{"compound": "bare W(110) slab", "system": "reaction Ru(tmm)(CO)3 → C7H5O3Ru* + H* (by C-H scission; Ru(tmm)(CO)3 = tricarbonyl(trimethylenemethane)ruthenium) at a full inhibitor layer of pyridine (bound by pyridine → C5H4N* + ½ H2; 4.7 per nm²), less one molecule per cell,, at a gas pressure of 10 Pa, in a 1.48 nm² simulation cell", "method": "transition-state theory on rev-vdW-DF2//r2SCAN+rVV10", "remark": "not checked against measurements; assumes that the H is carried off; from a constrained structure, not a true saddle; the inhibitors move aside, over an unknown barrier; the top may be a constrained point on the way into the layer; with estimated vibrations", "log10 of the net rate per site in s⁻¹ at 150 °C, ignoring competing reactions": -6.1, "log10 of the net rate per site in s⁻¹ at 250 °C, ignoring competing reactions": -5.5, "log10 of the net rate per site in s⁻¹ at 350 °C, ignoring competing reactions": -5.1}
{"compound": "the gas-phase dissociative ionization e⁻ + InMe2(NHMe) → InMe(NHMe)⁺ + CH3 + 2 e⁻", "method": "B2GP-PLYP-D3(BJ)//ωB97X-D3(BJ)", "remark": "not checked against measurements", "thermochemical threshold Eth(0 K) [eV]": 8.75}
{"compound": "amorphous In-Ga-Zn-O (In:Ga:Zn = 4:2:3)", "system": "In atom (bonded to 5 O; 2.90 Å from the defect) at interstitial H (charge +1; as a hydroxyl; nearest metals Zn at 2.3 Å, Zn at 2.4 Å, Zn at 2.8 Å, In at 2.9 Å and Zn at 2.9 Å)", "method": "r2SCAN meta-GGA", "remark": "such values missed their lab check, which had only other elements; a learned potential made the glass", "quadrupole coupling constant C_Q of ¹¹⁵In [MHz]": -242, "electric-field-gradient (EFG) asymmetry η": 0.83}
{"compound": "Si(111) covered by 1 ML Br (one per top Si atom)", "system": "etch step (*Si)3SiBr + H(g) → Si-H-Si, with the radical bridging the two atoms whose bond has parted (H• breaking the Si-Si back bond), 1.15 nm² supercell", "method": "HSE06-D3(BJ)//r2SCAN+rVV10", "remark": "not checked against measurements; its electronic state is in doubt", "ΔE from the separated reactants to the product [eV]": -0.41}
{"compound": "Cu(111) (clean surface)", "system": "surface Cu atom (bonded to 9 Cu, and to C of the adsorbate; 0.1 Å above the adsorbate-free surface's top heavy atom; one of 3 alike) beside the adsorbed product of the step SiMe3* → SiMe2* + Me* (earlier: SiMe3(NMe2) dissociates at its bond to NMe2), at a coverage of 1.14/nm²", "method": "r2SCAN ΔSCF on r2SCAN+rVV10 geometries", "remark": "its lab check passed, but had no case like this; the product may have lower forms", "Cu 2p3/2 core-level binding energy (CLBE, Fermi-level reference, aligned to one measured peak) [eV]": 932.64, "ΔBE(Cu 2p3/2) vs. the substrate peak [eV]": -0.16, "initial-state contribution to the Cu 2p3/2 core-level shift relative to the substrate peak [eV]": -0.18, "relaxation contribution to the Cu 2p3/2 chemical shift with respect to the substrate peak [eV]": 0.02}
{"compound": "gas-phase dissociative ionization e⁻ + MoO(NMe2) → Mo(NMe2) + O⁺ + 2 e⁻", "method": "B2GP-PLYP-D3(BJ)//ωB97X-D3(BJ)", "remark": "not checked against measurements", "thermochemical threshold Eth(0 K) [eV]": 20.55}
{"compound": "scandium-doped HfO2 in the polar Pca2_1 phase, Sc on 6.25% of cation sites with compensating V_O on 1.56% of O sites", "system": "(001) film, biaxial strain ε = +3%, one quasi-random cation arrangement in a Hf30Sc2O63 cell", "method": "r2SCAN+rVV10", "remark": "not checked against measurements", "mean strain-clamped static permittivity, electronic plus ionic": 24.7, "out-of-plane static dielectric constant at fixed strain": 25.2, "average high-frequency dielectric constant ε∞": 4.67, "clamped static relative permittivity along a (long axis)": 20.3, "clamped static relative permittivity along b": 28.6, "static k value along the polar c axis at fixed strain": 25.2}
{"compound": "atomic Cl adsorbed on Mo(110) precovered with 8.0 N per nm²", "system": "1.12 nm² cell", "method": "rev-vdW-DF2", "remark": "this method missed its lab check on clean surfaces", "adsorption energy E_ads (negative = bound) [eV]": -3.42, "adsorption energy relative to that on the clean surface (positive = destabilized) [eV]": 1.01}